DFT results

Within PET-OMat-S (machine-learned potential), orthorhombic Mg4NiRh in Cmmm, orthorhombic ((010) in-plane biaxial strain of -3%, no out-of-plane cell relaxation) is found to have a lowest optical phonon at the zone centre (negative if imaginary) of 130.3 cm⁻¹.
Within DFT-PBEsol, monoclinic Ac4N2S3 in C2/m, monoclinic is found to have an electron effective mass of 0.92 m_e.